Compound	Symmetry	Case	Functional	Remark	Result
CaP	P-62m	Pb substituting for P (site 1 of 2), 1 in 18	DFT-HSE06	doubtful: the run may have ended in a false, metastable or unconverged electronic or spin state	calculated gap between the highest occupied and lowest unoccupied levels 0.000 eV; net μ_spin per cell 0.500 Bohr magnetons; highest spin moment of any atom 0.079 Bohr magnetons
Ca2 Cu1 Ni1(11-20)	R3m	4.0 Å film	DFT-PBEsol	-	E_surf 0.9 J/m^2
γ-TiCu	-	point defect Fe_Cu, 1 in 16	BEEF-vdW	-	electronic density of states near the Fermi level (within about 0.4 eV) 0.678 states/eV per atom; near-EF spin polarization -4.77 %; net μ_spin per cell 0.554 Bohr magnetons; highest spin moment of any atom 0.765 Bohr magnetons
K2PbSnAs2	P3m1	(11-20) surface, 4.2 Å film	BLYP	-	E_surf 0.2 J/m^2